Calculated properties

Calculations on Nb-site Ti in Ta2NbMo5 (I4/mmm) (1 in every 4 substituted) with PBEsol yield a density of states within about 0.4 eV of the Fermi energy of 0.607 states/eV per atom.

With HSE06, we obtain for Ca2PdAl3 (P63/mmc) a density of states within about 0.4 eV of the Fermi energy of 0.345 states/eV per atom.

Calculations on Mo-site Ga in rhombohedral molybdenum diboride (1 in every 8 substituted) with r²SCAN yield a density of states within about 0.4 eV of the Fermi energy of 0.224 states/eV per atom.

With vdW-DF-cx, we obtain for ZrIr2Cu (P4/mmm) a density of states within about 0.4 eV of the Fermi energy of 0.721 states/eV per atom.

With OFR2, we obtain for a neutral Sn interstitial in TiSnSe2Te2 (P2/m) (24-atom cell) a density of states within about 0.4 eV of the Fermi energy of 0.388 states/eV per atom.

Calculations on Ti-site vanadium in Ti2NbZn3 (P4/mmm) (1 in every 8 substituted) with r2SCAN+D3(BJ) yield a density of states within about 0.4 eV of the Fermi energy of 0.530 states/eV per atom, a near-EF spin polarization of -0.63 %, a net spin magnetization integrated over the cell of 3.046 μB and a largest local magnetic moment (spin contribution) of 2.113 μB.

Calculations on Al-site Hg in Ru2FeAl (P4/mmm) (1 in every 8 substituted) with r²SCAN yield a density of states within about 0.4 eV of the Fermi energy of 0.666 states/eV per atom, a near-EF spin polarization of 13.15 %, a net spin magnetization integrated over the cell of 26.41 μB and a largest local magnetic moment (spin contribution) of 2.977 μB.

Calculations on 1T-titanium diselenide with LDA yield a density of states within about 0.4 eV of the Fermi energy of 0.364 states/eV per atom.